* BN (F-43m): GFN1-xTB (tight binding) relative total energy (P63/mmc phase taken as zero) -116.5 meV per atom
* Cu4PtAl5 (P4/mmm), using the Ir4PtAl5 cell parameters: DFT (r2SCAN) mean nearest-neighbor separation 2.598 angstrom, average distance from the Cu site to its 14 nearest neighbors 2.770 angstrom
* AgAlSn (F-43m): optPBE-vdW atomic volume 23 A^3/atom
* YSc3GaN5 (R3m): DFT (r2SCAN) (remark: without LO-TO splitting) highest-frequency Γ mode without LO–TO splitting 658 cm-1
* MoSTe (R3m), -1% (0001) biaxial strain: rev-vdW-DF2 strain energy per atom 2.811 meV per atom, direction-averaged in-plane stress σ_ip (positive for tension) -2.076 GPa
* Hf4ZnInN2 (P-6m2): hybrid DFT (HSE06) average DOS within approximately ±0.2 eV of the Fermi level 0.270 states/eV per atom
* K2Li2ZrSe4 (C2/m): r2SCAN+D3(BJ)-ATM (remark: doubtful) effective mass of electrons 0.49 m₀
* BaTiS3 (R-3c): r2SCAN+D3(BJ)-ATM E_form -2.0 eV/atom
* CaZn2As2 (P-3m1), biaxially strained by -3% in the (0001) plane, cell otherwise fixed: DFT (r2SCAN) hole effective mass m_h* harmonically averaged over directions 0.189 m₀
* Hf2Nb2Ga (I4/mmm): hybrid DFT (HSE06) atomic volume 19 A^3/atom
* CoPtSe4 (P2/m), +3% uniaxial deformation along [010]: r2SCAN+rVV10 unit-cell edge length a 4.976 angstrom, lattice constant b 3.730 angstrom, cell length c 6.236 angstrom, mass density 8.177 g cm⁻³, mean nearest-neighbor separation 2.403 angstrom, shortest center-to-vertex distance in the Co coordination polyhedron 2.368 angstrom
* Rb3K3OS2 (Fmm2): DFT-PBEsol lowest zone-center optical phonon frequency (negative if imaginary) -48.78 cm-1, ⟨ε_∞⟩ 4.023, direction-averaged n(0) 2.006
* SrPbC4N4S4 (C2): SevenNet-l3i5 (machine-learned potential) Hill-averaged shear modulus G_H 9.53 GPa, Hill-averaged Young's modulus 25.01 GPa, polycrystalline Poisson's ratio ν (Hill average) 0.313, longitudinal sound velocity v_l (polycrystalline) 3.339 km s⁻¹, aggregate shear-wave velocity V_S 1.743 km s⁻¹, Debye temperature from elastic constants 214.1 K
* Pd3S2 (R32): SCAN atomic volume 17 A^3/atom
* SrAl4O7 (C2/c): DFT (r2SCAN) lowest zone-center optical phonon frequency (negative if imaginary) 100.1 cm-1, ⟨ε_∞⟩ 2.658, direction-averaged n(0) 1.630; vs measured: refractive index = 1.623 (at 589 nm, middle principal value)
* BiSbS3 (Pmn21): r2SCAN+D3(BJ) (remark: without LO-TO splitting) highest-frequency Γ mode without LO–TO splitting 326 cm-1
* Cu2SbAsS8 (C2): rVV10 E_form 0.0 eV/atom
* Y2ZrAg3 (P-3m1): hybrid DFT (HSE06) calculated bandgap 0.0 eV
* MgAl2Se4 spinel: DFT (r2SCAN) calculated E_g (direct) 2.276 eV
* Ti4Rh3Au5 (C2/m): r2SCAN+rVV10 average DOS within approximately ±0.4 eV of the Fermi level 0.923 states/eV per atom, mixing energy relative to TiRh2 and TiAu2 in the Cmmm structure 11.29 meV per atom
* YZn2Al2 (Fmmm): MACE-MPA-0 (machine-learned potential) ω_max(Γ) of the simulation cell 287.5 cm-1
* RuCoPbO6 (P312): MACE-MPA-0 (machine-learned potential) Hill-averaged shear modulus G_H 33.02 GPa, Hill-averaged Young's modulus 85.88 GPa, C11 172.9 GPa, C12 85.00 GPa, C13 44.85 GPa, C33 62.15 GPa
* Te (P3121), +3% shear strain between [0001] and [1-100]: DFT (r2SCAN) strain energy per atom 2.481 meV per atom, shearing stress 0.726 GPa
* ScZn3InO6 (R3m), pressure: 8 GPa: DFT (LDA) calculated bandgap 1.5 eV